crystal & space group & functional & result \\
\hline
scandium zirconium nickel telluride Sc$_{3}$Zr$_{3}$NiTe$_{2}$ & No. 189 & r²SCAN & stiffness coefficient c$_{11}$ 175 GPa; stiffness coefficient c$_{12}$ 68.8 GPa; stiffness coefficient c$_{13}$ 63.4 GPa; stiffness coefficient c$_{33}$ 167 GPa; stiffness coefficient c$_{44}$ 77.8 GPa \\
Sr(OH)Br & C2/m & r²SCAN & stiffness coefficient c$_{46}$ 1.0 GPa \\
Ni$_{2}$MnSbO$_{6}$ & No. 1 & r2SCAN+U & stiffness coefficient c$_{45}$ -4.2 GPa; stiffness coefficient c$_{46}$ -6.2 GPa; stiffness coefficient c$_{56}$ -0.5 GPa \\
Zr2OS3 & C2/m & r²SCAN & stiffness coefficient c$_{11}$ 106 GPa; stiffness coefficient c$_{12}$ 38.2 GPa; stiffness coefficient c$_{13}$ 34.8 GPa; stiffness coefficient c$_{22}$ 122 GPa; stiffness coefficient c$_{23}$ 12.5 GPa; stiffness coefficient c$_{33}$ 153 GPa \\
Ca-La-Zn-In compound CaLaZnIn & No. 216 & r²SCAN & stiffness coefficient c$_{11}$ 72.2 GPa; stiffness coefficient c$_{12}$ 31.7 GPa; stiffness coefficient c$_{44}$ 35.5 GPa \\
AlV2Te4 & Fd-3m & r2SCAN+rVV10 & stiffness coefficient c$_{11}$ 91.4 GPa; stiffness coefficient c$_{12}$ 48.1 GPa; stiffness coefficient c$_{44}$ 28.5 GPa \\
C$_{12}$H$_{18}$ & No. 2 & r2SCAN+rVV10 & stiffness coefficient c$_{24}$ -1.5 GPa; stiffness coefficient c$_{25}$ -1.5 GPa; stiffness coefficient c$_{26}$ -2.9 GPa; stiffness coefficient c$_{34}$ 4.1 GPa; stiffness coefficient c$_{35}$ 1.5 GPa; stiffness coefficient c$_{36}$ -2.8 GPa \\
lanthanum gold sulfide LaAu$_{5}$S$_{4}$ & No. 2 & r²SCAN & stiffness coefficient c$_{44}$ 12.1 GPa; stiffness coefficient c$_{55}$ 13.0 GPa; stiffness coefficient c$_{66}$ 22.4 GPa; stiffness coefficient c$_{14}$ -5.4 GPa; stiffness coefficient c$_{15}$ 5.3 GPa; stiffness coefficient c$_{16}$ -3.2 GPa \\
SrB2S4 & Cccm & r²SCAN & stiffness coefficient c$_{11}$ 171 GPa; stiffness coefficient c$_{12}$ 20.3 GPa; stiffness coefficient c$_{13}$ 19.6 GPa; stiffness coefficient c$_{22}$ 75.1 GPa; stiffness coefficient c$_{23}$ 28.1 GPa; stiffness coefficient c$_{33}$ 74.6 GPa \\
yttrium hafnium oxide Y$_{4}$Hf$_{3}$O$_{12}$ & No. 2 & r²SCAN & stiffness coefficient c$_{44}$ 92.6 GPa; stiffness coefficient c$_{55}$ 87.8 GPa; stiffness coefficient c$_{66}$ 93.6 GPa; stiffness coefficient c$_{14}$ -8.6 GPa; stiffness coefficient c$_{15}$ 5.5 GPa; stiffness coefficient c$_{16}$ -1.0 GPa \\
potassium lithium niobium oxide KLi$_{4}$NbO$_{5}$ & No. 2 & r²SCAN & stiffness coefficient c$_{24}$ -15.1 GPa; stiffness coefficient c$_{25}$ 3.0 GPa; stiffness coefficient c$_{26}$ -0.5 GPa; stiffness coefficient c$_{34}$ -4.4 GPa; stiffness coefficient c$_{35}$ 2.7 GPa; stiffness coefficient c$_{36}$ -5.8 GPa \\
Ag2TeSe2 & C2/m & r2SCAN+rVV10 & stiffness coefficient c$_{44}$ 9.0 GPa; stiffness coefficient c$_{55}$ 11.3 GPa; stiffness coefficient c$_{66}$ 15.3 GPa; stiffness coefficient c$_{15}$ 1.6 GPa; stiffness coefficient c$_{25}$ -5.5 GPa; stiffness coefficient c$_{35}$ -8.8 GPa \\